Simulation summary

crystal	case	functional	remark	result
tetragonal (P42/nmc) Hf0.5Zr0.5O2 with Ce on 6.25% of the cation sites	clamped to the polar phase's (111) plane at -2% biaxial strain, in its own lowest orientation, one quasi-random Hf15Zr15Ce2O64 cell	r2SCAN+rVV10	the tetragonal cell is distorted, and is tetragonal only on average	mean Bader charge on Ce atoms 2.42 e; mean Bader charge on Hf atoms 2.72 e; mean Bader charge on Zr atoms 2.69 e; mean Bader charge on O atoms -1.34 e
m-ZrO2 (P21/c) with Ce on 6.25% of cation sites, dopants filling adjacent cation planes in turn normal to the polar-phase b axis	stress-free, Zr30Ce2O64 cell	r2SCAN+rVV10	-	mean Bader charge on Ce atoms 2.41 e; mean Bader charge on Zr atoms 2.68 e; mean Bader charge on O atoms -1.33 e